{"formula": "Sr2Cu3InO7", "sg": "Pmmm", "case": "+2% uniaxial strain along [001], other dimensions held", "xc": "PBEsol", "density of states N(E) averaged over approximately EF ± 0.4 eV [states/eV per atom]": 0.288}
{"formula": "hexagonal In₂SbI", "sg": "#186", "case": "(0001) in-plane biaxial strain of +2%", "xc": "PET-OMat-S+D3(BJ) (machine-learned potential)", "E(ε) − E(0) [meV/atom]": 4.338, "mean in-plane stress (negative in compression) [GPa]": 0.832}
{"formula": "monoclinic In₂Ga₂PAs₃", "sg": "#8", "xc": "PET-OMat-S (machine-learned potential)", "E_f [eV per atom]": -0.25}
{"formula": "tetragonal PbAg₂GeSe₄", "sg": "#82", "case": "+2% [110] uniaxial strain, lateral dimensions fixed", "xc": "PBE", "remark": "doubtful", "electron effective mass m* [m_e]": 0.46}